First-principles data

CdZr₂Mo [P4/mmm] by LDA (remark: doubtful) -> mean Fermi velocity 3.730 10⁵ m/s
NbRh₂ [I4/mmm] by MACE-MPA-0 (machine-learned potential) -> elastic constant C44 91.08 GPa, Poisson's ratio (Hill average) 0.347, longitudinal speed of sound in a polycrystal 5.457 km/s, transverse speed of sound in a polycrystal 2.638 km/s, elastic Debye temperature 354.0 K
InMn₂Rh₃ [P4/mmm], under uniaxial strain of -1.6% in the [001] direction by LDA (VWN) -> density of states within about 0.2 eV of the Fermi level 0.634 states/eV per atom, spin polarisation near the Fermi level 74.28 %, largest spin moment on one atom 3.353 μB
SrHgS2O8 [R-3] by GGA-PBEsol -> formation energy -1.7 eV/atom
Ir₃AgCu₄ [Cm], -1% (001) biaxial strain by r²SCAN -> density of states within about 0.2 eV of the Fermi level 1.006 states/eV per atom, energy relative to the unstrained cell 2.393 meV/atom, mean in-plane stress, positive in tension -2.987 GPa
InZrN₂ [P4/mmm] by r²SCAN -> density of states within about 0.4 eV of the Fermi level 0.285 states/eV per atom
LiZrRhPb [F4̄3m] by PET-OMat-S (machine-learned potential) -> longitudinal speed of sound in a polycrystal 4.338 km/s, transverse speed of sound in a polycrystal 2.313 km/s, elastic Debye temperature 295.2 K
AgAlTiSe4 [I-4] by SCAN -> hole mass (harmonic mean over directions) 1.141 m_e